DFT results

When SrMg2Sb2O8 (No. 148) is calculated with r²SCAN, the formation energy per atom is -2.13 eV/atom. We ran mBEEF on WNi3Zn2 (No. 123) and found that its formation energy per atom is -0.15 eV/atom.